Formula & Symmetry & Theory & Result \\
\hline
Al$_{2}$SbSe$_{4}$ & P4/nnc & r2SCAN+rVV10 & band-gap shift per unit pressure 51.2 meV/GPa; calculated hydrostatic deformation potential of the gap (dE_g/dlnV) -1.30 eV; hydrostatic bulk modulus 25.5 GPa \\
silver gallium aluminum selenide Ag$_{3}$Ga$_{2}$AlSe$_{6}$ & I$\bar{4}$ & DFT (r2SCAN) & modulus of rigidity 17.2 GPa; E 46.9 GPa; Poisson coefficient 0.36; volumetric mass density 5.38 g/cm3; hydrostatic bulk modulus 57.5 GPa; universal anisotropy index (5G_V/G$_{R}$ + K$_{V}$/K$_{R}$ − 6) 0.66 \\
rubidium calcium mercury fluoride Rb$_{3}$CaHg$_{2}$F$_{9}$ & P$\bar{3}$m1 & DFT (r2SCAN) & m$_{h}$* (ab plane) 2.5 m0; m*$_{h}$,∥c 3.1 m0 \\
ScNbNi2Sn2 & R3m & DFT (r2SCAN) & calculated lowest direct bandgap including spin-orbit interaction 1.09 eV \\